Calculated properties

1. Co2(SO4)3 (P-1): r²SCAN+U electron DOS mass m$_{de}$ 16 mₑ, conduction-band effective DOS at 300 K 1.6e+21 cm⁻³, energy offset of the next same-spin conduction band 0.10 eV, m$_{h}$* 14 mₑ, valence band DOS mass 12 mₑ, N$_{v}$ at 300 K 1e+21 cm⁻³
2. TlCrOsO6 (P312): DFT-r2SCAN resistivity–mean free path product along the worst axis 70.1 ×10⁻¹⁶ Ω m²